Computed values

The Sb_P defect in LaPS (No. 62) (1 in every 8 substituted) was studied in r2SCAN+D3(BJ)-ATM, where its substitution energy E_sub equals 0.55 eV.